DFT results

r2SCAN ΔSCF on r2SCAN+rVV10 geometries run on (2×2)-O_hcp/Ru(0001) at θ_O = 0.25, O atom (bonded to C, and to Ru of the surface) of intact adsorbed CO2, coverage 0.99 per nm² finished: binding energy of the O 1s photoemission line (zero at the Fermi level, calibrated using one measured line) = 534.37 eV
r2SCAN+rVV10 run on α-cristobalite SiO2(101) with 4.9 single silanols per nm², etch step (*NH)2(*O)SiF + HCl(g) → (*NH)(*O)SiClF···*NH2 (HCl adding across the Si-N back bond; NH in place of two of the site's O neighbours), 1.63 nm² cell (remark: the saddle covers only part of the step) finished: q_Bader(N, reacting atom) at the TS = -1.71 e, q_Bader(Si, reacting atom) at the TS = 3.26 e, q_Bader(Cl, reacting atom) at the TS = -0.74 e, q_Bader(H, reacting atom) at the TS = 0.46 e
r²SCAN run on amorphous InGaZnO4 quenched at 270 K/ps, O atom (bonded to 2 In and 1 Ga; to 2 In, 1 Ga and 1 Zn without the defect; 3.18 Å from the defect) at an O vacancy (charge +2; the missing O was bonded to 3 In and 1 Ga; nearest metals In at 2.0 Å, In at 2.2 Å, Ga at 2.8 Å, In at 2.8 Å and In at 3.5 Å) (remark: not checked against measurements; a learned potential made the glass; the structure isn't a minimum in HSE06; includes a lasting rearrangement of the glass; without the cell's charged background, about 0.2 eV higher per unit of positive charge; with the core hole its sign may differ) finished: initial-state oxygen 1s core-electron binding energy minus its mean value in the film without defects = -0.20 eV, initial-state O 1s core-level shift (CLS) from the same atom's binding energy in the pristine structure = 0.36 eV
r2SCAN+rVV10 run on vacuum-separated ZrO2 (110) slab containing 8 cation planes and constructed from the tetragonal structure (space group P42/nmc), indexed on a 3.6 × 3.6 × 5.2 Å cell, with 2 H2O taken up on each face per 26 Å² cell (remark: not checked against measurements) finished: energy measured from the monoclinic (P21/c) bulk and a reservoir of free H2O at 0 K = 14.0 meV per cation, bulk energy of the parent phase with respect to monoclinic P21/c bulk = 60.9 meV per cation
r2SCAN+rVV10 run on clean Cu(111), reaction SiMe2(C2H4CF3)(NMe2) → SiMe2(C2H4CF3)* + NMe2* (SiMe2(C2H4CF3)(NMe2) = (dimethylamino)dimethyl(3,3,3-trifluoropropyl)silane), 0.88 nm² cell (remark: crowded by its periodic images) finished: q_Bader of the reacting Cu atom at the transition state = 0.21 e, q_Bader of the reacting Si atom at the transition state = 2.32 e, q_Bader of the reacting N atom at the transition state = -1.10 e
ωB97X-D3(BJ) run on homogeneous gas-phase silylation step Al(C2H5)3 + Si2H6 → Al(C2H5)2(SiH3) + SiH3CH2CH3 finished: activation entropy at 298 K and 1 bar relative to the separated reactants on the singlet surface = -188.6 J/(mol K), zero-point vibrational energy contribution to the enthalpy of activation from separated reactants along the singlet path = 13.8 kJ/mol
LDA run on HfO2:Ce (9.38 cat%) in the monoclinic P21/c phase, stress-free, one quasi-random Hf29Ce3O64 cell (remark: not checked against measurements) finished: computed band gap Eg (counting any defect levels) = 2.2 eV
RPBE run on L12 TiIr3 in Pm-3m (remark: not checked against measurements) finished: Fermi surface area (both spin channels included) = 38.4 Å⁻², ⟨vF⟩ = 5.50 ×10⁵ m/s, g(EF), electronic density of states per atom at the Fermi level = 0.793 states/(eV atom)